We ran MACE-MPA-0 (machine-learned potential) on Ga2CO (space group P-6m2) and found that its bulk modulus B is 163 GPa. When a 2D slab of ordered W0.5Mo0.5S2 (+3% uniaxial strain in its plane, at right angles to a shortest lattice vector) is calculated with GFN1-xTB (tight binding), the energy relative to the unstrained structure is 7.458 meV atom⁻¹ and the 2D uniaxial stress σ (positive in tension) is 2.549 N/m. We ran PBEsol on rocksalt SnSe (-1.5% uniaxial strain along [001]) and found that its energy relative to the unstrained structure is 3.051 meV atom⁻¹ and its longitudinal stress in uniaxial tension (+) or compression (−) is -2.399 GPa. When Mo2CuCo (space group P3m1) is calculated with PBEsol (remark: doubtful: the average over energy may be far from the value at the Fermi level itself, and can even change the other way), the density of states N(E) averaged over approximately E_F ± 0.2 eV is 0.888 states/eV per atom. We ran PET-OMat-S+D3(BJ) (machine-learned potential) on CaMgSi (calcium magnesium silicide) (space group Pnma) (+2.4% uniaxial strain along [001], other dimensions held) (remark: without LO-TO splitting) and found that its highest optical phonon frequency at Γ is 295 cm⁻¹. We ran PBE on LaLuF6 (lanthanum lutetium fluoride) (space group P2/m) (+1.6% uniaxial strain along [010]) and found that its volume per atom is 16 Å3/atom. We ran r2SCAN+D3(BJ)+SOC on SnPtS2Se2 (space group P2/m) (remark: doubtful: it includes the strain energy of another functional's geometry) and found that its formation energy from the elements is -0.5 eV/atom. We ran PBE on BiAlN2 (space group P4/mmm) and found that its calculated E_gap is 0.0 eV. We ran rev-vdW-DF2 on Ge (space group P63/mmc) and found that its density of states N(E) averaged over approximately E_F ± 0.2 eV is 0.452 states/eV per atom. When alpha-V2O5 (at 5 GPa) is calculated with PBE+U, the enthalpy difference with respect to the I4/mmm structure is -256.8 meV atom⁻¹. When LiNi2F6 (space group P42nm) is calculated with PBE+U, the largest atomic spin magnetic moment is 2.340 μ_B. When intermetallic Al2Cu (space group P-3m1) (+1% uniaxial strain along [1-100]) is calculated with PET-MAD-S 1.6 (machine-learned potential) (remark: without LO-TO splitting), the highest optical phonon frequency at Γ is 350 cm⁻¹.